HSE06+SOC run on zabuyelite (lithium carbonate), holes (remark: The holes are so heavy that they may hop rather than move in bands, which the calculation assumes) finished: Seebeck coefficient S at T = 900 K and doping concentration 1e+18 cm⁻³ = 878 μV/K, Seebeck coefficient S at T = 900 K and doping concentration 1e+19 cm⁻³ = 680 μV/K, Seebeck coefficient S at T = 900 K and doping concentration 1e+20 cm⁻³ = 482 μV/K, Seebeck coefficient S at T = 900 K and doping concentration 1e+21 cm⁻³ = 281 μV/K
r2SCAN+SOC run on Ag2 Hg1 S4 Si1 (space group I-42m, #121), electrons (remark: The undoped crystal's own electrons and holes change the coefficient by 10 μV/K or more up to 10¹⁸ per cm³ at 900 K, and the second set's often at heavier doping and lower temperature too. Those values hang on the gap, and on giving electrons and holes the same relaxation time. r2SCAN usually makes a gap too narrow. HSE06 gives these bands a gap of 1.53 eV) finished: Seebeck coefficient S at T = 900 K and doping concentration 1e+18 cm⁻³ = -395 μV/K, Seebeck coefficient S at T = 900 K and doping concentration 1e+19 cm⁻³ = -255 μV/K, Seebeck coefficient S at T = 900 K and doping concentration 1e+20 cm⁻³ = -117 μV/K